- Mg₂ZnBN₃ in P6₃/mmc: DFT (PBEsol) shear modulus (Hill average) 39.53 GPa, Young's modulus (Hill average) 106.6 GPa, elastic constant C11 185.7 GPa, elastic constant C12 96.62 GPa, elastic constant C13 58.90 GPa
- CoPd₄In in Cmmm, cell parameters taken from AuPd₄In: PET-OMat-S (machine-learned potential) shear modulus (Hill average) 32.41 GPa, Young's modulus (Hill average) 87.68 GPa, Poisson's ratio (Hill average) 0.353, longitudinal speed of sound in a polycrystal 3.764 km/s, transverse speed of sound in a polycrystal 1.796 km/s, elastic Debye temperature 236.2 K
- WB2 in R-3m: PET-OMat-S (machine-learned potential) shear modulus (Hill average) 223.0 GPa, Young's modulus (Hill average) 539.9 GPa, elastic constant C11 529.5 GPa, elastic constant C12 182.3 GPa, elastic constant C13 126.7 GPa, elastic constant C33 920.6 GPa
- Nb₂Cu₃Ni in P6₃/mmc: MACE-MPA-0 (machine-learned potential) shear modulus (Hill average) 64.68 GPa, Young's modulus (Hill average) 172.5 GPa, elastic constant C11 260.7 GPa, elastic constant C12 140.1 GPa, elastic constant C13 122.4 GPa, elastic constant C33 259.3 GPa